Q: What does r²SCAN give for a Ga atom (bonded to 4 O; 3.87 Å from the defect) at interstitial H (charge -1; as a hydroxyl; nearest metals Ga at 2.4 Å, In at 2.8 Å, Ga at 2.9 Å, Ga at 3.1 Å and Ga at 3.4 Å) in amorphous In-Ga oxide (In:Ga = 1:2) (remark: not checked against measurements; a learned potential made the glass; metals trap two of the electrons, and in HSE06 such forms are almost never as stable as charge +1; without the cell's charged background, about 0.2 eV higher per unit of positive charge; with the core hole its sign may differ)?
A: The initial-state Ga 1s core-level binding energy shift relative to the Ga average in the defect-free film is 0.29 eV and the initial-state contribution to the Ga 1s binding energy shift, referenced to the same atom with no defect present is 0.14 eV.

Task: estimate the harmonic transition-state theory on RPBE//rev-vdW-DF2 result for SiH3N(CH3)2* → SiH2N(CH3)2* + H* on the Ni/Si-terminated NiSi(010) surface (lattice parameters b < a < c).
Answer: log10 of the forward rate constant in s⁻¹ at 200 °C 12.6, log10 of the forward rate constant in s⁻¹ at 300 °C 12.7, log10 of the forward rate constant in s⁻¹ at 400 °C 12.8, log10 of the reverse rate coefficient in s⁻¹ per surface site at 300 °C, for unit coverages of the reacting species 6.6 and log10 of the probability of reaction per surface impingement from the gas at 300 °C -3.0